Simulation summary

crystal & system & theory & remark & result \\
\hline
α-AlF3(01-12) at its sixfold site & reaction Al(PMe3)2* + 3 F* → Al vacancy + AlF3(PMe3)2(g) at a top Al atom (originally bonded to 6 F), 1.92 nm² cell & r2SCAN+rVV10 & not checked against measurements; a state may be metastable & desorption energy of the volatile etch product 4.57 eV \\
reaction RuCp2* → Ru(Cp)* + (Cp)* on Ru(0001) precovered with 7.5 CO per nm² & in-plane cell area 1.59 nm² & optB88-vdW//rev-vdW-DF2 & the same calculation in rev-vdW-DF2 missed its lab check on clean surfaces' barriers; DFT didn't follow the whole path & activation energy from the adsorbed reactant 1.15 eV \\